DFT results

When orthorhombic LiO8Sb2W in Cmmm is calculated with r²SCAN+U, the a-axis electron effective mass is 0.33 m_0, the m_e* along c is 0.44 m_0 and the electron effective mass along the b axis is 0.55 m_0.

When orthorhombic F10Hg3O4STa2 in Fdd2 is calculated with r²SCAN+rVV10, the electron effective mass along the b axis is 0.58 m_0, the a-axis electron effective mass is 0.71 m_0 and the m_e* along c is 35 m_0.

When monoclinic AlAuSe2 in C2 is calculated with r²SCAN+rVV10, the electron effective mass along the b axis is 0.28 m_0, the electron effective mass at 20° from [101] is 0.38 m_0 and the electron effective mass at 23° from [10−1] is 0.61 m_0.

When orthorhombic GdSe3TlZn in Cmcm is calculated with r²SCAN+rVV10, the a-axis electron effective mass is 1.2 m_0, the electron effective mass along the b axis is 2.6 m_0 and the m_e* along c is 3.0 m_0.

We ran r²SCAN on rhombohedral BN2Nd in R-3c and found that its in-plane electron effective mass m*_ab is 0.78 m_0 and its m_e* along c is 0.55 m_0.

When monoclinic B12CaH12 in C2/c is calculated with r²SCAN, the m_e* (3° from [001]) is 0.55 m_0, the electron effective mass along the b axis is 0.85 m_0 and the m_n* at 3° to the bc-plane normal is 0.86 m_0.

We ran r²SCAN+U on GaV3O8 in Cm and found that its m_e* (7° from [001]) is 3.8 m_0, its m_n* at 7° to the bc-plane normal is 5.0 m_0 and its electron effective mass along the b axis is 5.8 m_0.

When trigonal CrGdO6Po in P-31c is calculated with r²SCAN, the in-plane electron effective mass m*_ab is 6.8 m_0 and the m_e* along c is 4.8 m_0.

When LaTeBr in Pnma is calculated with r²SCAN+rVV10, the electron effective mass along the b axis is 0.47 m_0, the a-axis electron effective mass is 0.56 m_0 and the m_e* along c is 0.70 m_0.

We ran r²SCAN+rVV10 on Na4PbSi2Te6 in C2 and found that its electron effective mass along the b axis is 0.37 m_0, its effective electron mass at 10° to the a direction is 0.40 m_0 and its conduction-band effective mass at 10° from the normal to the (001) plane is 0.90 m_0.

We ran r²SCAN on monoclinic AsClEuO2 in P2_1/m and found that its electron effective mass along the b axis is 0.40 m_0, its electron effective mass at 14° from [10−1] is 2.1 m_0 and its electron effective mass at 11° from [101] is 11 m_0.

When triclinic C16H15NO3S in P-1 is calculated with r²SCAN+rVV10, the effective electron mass at 6° to the a direction is 9.3 m_0 and the electron effective mass at 13° from [01−1] is 30 m_0.

We ran r²SCAN+rVV10 on Li2Mg(SeO3)2 in P-3 and found that its in-plane electron effective mass m*_ab is 1.5 m_0 and its m_e* along c is 1.3 m_0.

When rhombohedral Cl6IrLiNa2 in R3 is calculated with r²SCAN, the in-plane electron effective mass m*_ab is 9.2 m_0 and the m_e* along c is 6.9 m_0.

When monoclinic CaCoNiO9P2 in Pm is calculated with r²SCAN+U, the electron effective mass along the b axis is 1.4 m_0.

When γ-CaO6P2 is calculated with r²SCAN, the effective electron mass at 14° to the a direction is 0.57 m_0 and the electron effective mass perpendicular to that direction is 0.56 m_0.

When LaAgMgTe3 in P21/m is calculated with r²SCAN+rVV10, the a-axis electron effective mass is 0.20 m_0, the electron effective mass along the b axis is 0.44 m_0 and the effective mass of electrons along the ab-plane normal is 2.2 m_0.

We ran r²SCAN+rVV10 on tetragonal Ba4PbSe5 in I4 and found that its in-plane electron effective mass m*_ab is 0.47 m_0 and its m_e* along c is 0.45 m_0.

When monoclinic CeI3Li in P2_1/m is calculated with r²SCAN+U, the electron effective mass along the b axis is 1.6 m_0, the electron effective mass at 4° from [101] is 7.3 m_0 and the electron effective mass at 20° from [10−1] is 11 m_0.

When CH4N4O2 in Fdd2 is calculated with r²SCAN+rVV10, the m_e* along c is 6.8 m_0, the electron effective mass along the b axis is 7.0 m_0 and the a-axis electron effective mass is 10 m_0.

We ran r²SCAN+rVV10 on tetragonal Ag2AlAsSe4 in I-4 and found that its in-plane electron effective mass m*_ab is 0.48 m_0 and its m_e* along c is 2.8 m_0.

We ran r²SCAN on rhombohedral CaF6Ti in R-3 and found that its in-plane electron effective mass m*_ab is 11 m_0 and its m_e* along c is 9.5 m_0.

We ran r²SCAN on orthorhombic CoHf2N4Sr in Cmcm and found that its a-axis electron effective mass is 0.48 m_0, its electron effective mass along the b axis is 1.8 m_0 and its m_e* along c is 3.4 m_0.

When KGeH2 in P1 is calculated with r²SCAN, the electron effective mass at 15° from [011] is 0.24 m_0, the electron effective mass at 10° from [01−1] is 0.60 m_0 and the m_n* at 16° to the bc-plane normal is 1.4 m_0.